Calculated properties

compound & system & functional & remark & result \\
\hline
the reaction chain-C6* → 2 CCC* on Si-terminated tetragonal WSi2(112) & chain-C6: a chain of bare carbon atoms & harmonic transition-state theory on optB88-vdW//rev-vdW-DF2 & the same calculation in rev-vdW-DF2 missed its lab check on barriers; the surface itself rearranges & log10(k_rev/s⁻¹) at 300 °C, per site at unit coverages -4.4 \\
the reaction Co(NO)* → Co* + NO* on Co(0001) & - & harmonic transition-state theory on RPBE//rev-vdW-DF2 & - & log10(k_rev/s⁻¹) at 300 °C, per site at unit coverages 9.8 \\
reaction Sc(CH3NC(CH3)NCH2)* → Sc* + CH3NC(CH3)NCH2* on Al/Sc-terminated Al3Sc(111) precovered with 12.1 N per nm² & supercell area of 1.16 nm² & harmonic transition-state theory on rev-vdW-DF2 & this method missed its lab check on clean surfaces' barriers; the surface itself rearranges; the layer rearranges into a higher form than its reference, and a lower one may exist; the layer has a lower arrangement that the search missed; counts from the reactant's rearranged layer; the top may be too high, as its layer is in a higher form than the reactant's; may include a further rebuilding of the surface; only an estimate, as no saddle converged & log10(k_rev/s⁻¹) at 300 °C, per site at unit coverages -3.4 \\
reaction Cu(cyclo[CCHCHCHCH])* → Cu* + cyclo[CCHCHCHCH]* on Al-terminated θ-CuAl2(001) & - & harmonic transition-state theory on r2SCAN+rVV10//rev-vdW-DF2 & the same calculation in rev-vdW-DF2 missed its lab check on barriers; the surface itself rearranges; the saddle has no imaginary mode on a rigid slab & log10(k_rev/s⁻¹) at 300 °C, per site at unit coverages 11.2 \\
reaction step from WO2Cl2* and SiH3* to WO2Cl* and SiH3Cl* on the W(110) facet & - & harmonic transition-state theory on RPBE//rev-vdW-DF2 & - & log10(k_rev/s⁻¹) at 300 °C, per site at unit coverages 2.3 \\
surface step Al(Me-amd)I2* → AlI2* + Me-amd* on the Al/Co-terminated CoAl(110) surface & Me-amd: N,N'-dimethylacetamidinate & harmonic transition-state theory on rev-vdW-DF2 & this method missed its lab check on barriers; a bond is so stretched that an adsorbate may be little more than its pieces; close to its periodic image, so may depend on the cell's size; only an estimate, as no saddle converged; further bonds break past the saddle & log10(k_rev/s⁻¹) at 300 °C, per site at unit coverages -5.1 \\
elementary step SiFCH3* + * → SiCH3* + F* on tetragonal MoSi2(112) with Si termination & - & harmonic transition-state theory on r2SCAN+rVV10//rev-vdW-DF2 & the same calculation in rev-vdW-DF2 missed its lab check on barriers; the surface itself rearranges; a lower minimum than the products' lies just after the saddle & log10(k_rev/s⁻¹) at 300 °C, per site at unit coverages 2.1 \\
Mo(CH2CHCCH2)_ads → Mo_ads + CH2CHCCH2_ads on molybdenum (110) & - & harmonic transition-state theory on rev-vdW-DF2 & this method missed its lab check on barriers & log10(k_rev/s⁻¹) at 300 °C, per site at unit coverages 6.9 \\
reaction Ru(C2H5)Cp(CO)* → RuCp(CO)* + C2H5* on Ru(10-11) & - & harmonic transition-state theory on r2SCAN+rVV10//rev-vdW-DF2 & the same calculation in rev-vdW-DF2 missed its lab check on barriers; the barrier may be far too high, as the path may not begin at the reactant's lowest pose; the path may not begin at the reactant's pose & log10(k_rev/s⁻¹) at 300 °C, per site at unit coverages -0.2 \\
SiClI3(ads) → SiClI2(ads) + I(ads) on CoSi(100) with mixed Co/Si termination & - & harmonic transition-state theory on r2SCAN+rVV10//rev-vdW-DF2 & the same calculation in rev-vdW-DF2 missed its lab check on barriers; the slab's lower magnetic state isn't used & log10(k_rev/s⁻¹) at 300 °C, per site at unit coverages 6.3; log10 of the fraction of gas-phase collisions with the surface that lead to reaction at 300 °C 0.0 \\
the reaction Al(CH3CH(CH2)CH3)2(acac)* → Al(CH3CH(CH2)CH3)(acac)* + CH3CH(CH2)CH3* on Al/Ni-terminated NiAl(110) & acac: acetylacetonate & harmonic transition-state theory on RPBE//rev-vdW-DF2 & - & log10(k_rev/s⁻¹) at 300 °C, per site at unit coverages -3.2; log10 of the fraction of gas-phase collisions with the surface that lead to reaction at 300 °C -25.9 \\
reaction of surface-bound NH3 with one iodine adatom to yield NH2 and HI, both adsorbed, on the Si-terminated (210) face of TiSi (b axis shortest, a axis longest) & - & harmonic transition-state theory on optB88-vdW//rev-vdW-DF2 & the same calculation in rev-vdW-DF2 missed its lab check on barriers & log10(k_rev/s⁻¹) at 300 °C, per site at unit coverages 11.5 \\
Ti(NH3)Cl3(ads) → Ti(NH3)Cl2(ads) + Cl(ads) on TiN(100) with mixed N/Ti termination & - & harmonic transition-state theory on rev-vdW-DF2 & this method missed its lab check on barriers; a lower minimum than the products' lies just after the saddle & log10(k_rev/s⁻¹) at 300 °C, per site at unit coverages 10.8 \\
TiF4* + H* reaction yielding TiF3* + HF* on the Si-terminated (021) face of TiSi2 in the C49 structure (axis convention a < c < b) & - & harmonic transition-state theory on rev-vdW-DF2 & this method missed its lab check on barriers; the surface itself rearranges; only an estimate, as no saddle converged & log10(k_rev/s⁻¹) at 300 °C, per site at unit coverages 3.7 \\
the reaction SiClN(C(CH3)(NCH(CH3)2))(CH(CH3)2)* → SiN(C(CH3)(NCH(CH3)2))(CH(CH3)2)* + Cl* on Ni/Si-terminated NiSi(111) & - & harmonic transition-state theory on r2SCAN+rVV10//rev-vdW-DF2 & the same calculation in rev-vdW-DF2 missed its lab check on barriers & log10(k_rev/s⁻¹) at 300 °C, per site at unit coverages 0.9 \\
MoO2(NH2)Br* decomposition to MoO2(NH)Br* + H* over Mo/N-terminated β-Mo2N(001) & - & harmonic transition-state theory on rev-vdW-DF2 & this method missed its lab check on barriers; the program warned about an electronic state & log10(k_rev/s⁻¹) at 300 °C, per site at unit coverages 3.1 \\